DFT results

With DFT (r2SCAN), we obtain for AlFe (space group Pm-3m, no. 221) (in tension along [110], other stresses relaxed) (remark: a lower, probably false magnetic state was set aside; run without spin, though a magnetic state lies lower at the highest stress; past the first instability in r2SCAN) a d_min(Fe–Al) at peak stress (neighbor pairs of the unstrained lattice) of 2.41 angstrom, a d_max(Fe–Al) at peak stress over pairs that are neighbors at zero strain of 2.89 angstrom, a shortest Fe–Fe bond length at peak stress among bonds present in the unstrained crystal of 2.68 angstrom, a d_max(Fe–Fe) at peak stress over the neighbour pairs of the undeformed lattice of 3.25 angstrom, a shortest Al–Al bond length at peak stress among bonds present in the unstrained crystal of 2.68 angstrom and a d_max(Al–Al) at peak stress over the neighbour pairs of the undeformed lattice of 3.25 angstrom.